When Li4CdGe2Te3Se4 in C2 is calculated with r²SCAN+rVV10, the cell volume per atom is 26.5 A^3/atom.
We ran r²SCAN on the (01-12) surface of Ba3Lu4O9 in R3 and found that its surface formation energy is 0.98 J/m^2.
When monoclinic Cu6PtO8 in C2/m is calculated with r²SCAN, the bulk modulus K is 111 GPa.
When orthorhombic Hf3Si4AsTe in Amm2 is calculated with r²SCAN, the enthalpy of formation is -0.70 eV atom⁻¹.